Computed values

A Zn atom (bonded to 4 O; 3.86 Å from the defect) at an O vacancy (charge 0; the missing O was bonded to 2 In and 1 Ga; nearest metals In at 1.0 Å, In at 2.2 Å, Ga at 2.9 Å, Ga at 3.4 Å and Zn at 3.7 Å) in amorphous phase of InGaZnO4 (270 K/ps quench) was studied in r2SCAN (remark: such values missed their lab check; a learned potential made the glass; the structure isn't a minimum in HSE06), where its quadrupole coupling C_Q of ⁶⁷Zn equals -22.5 MHz and its field-gradient asymmetry η equals 0.50.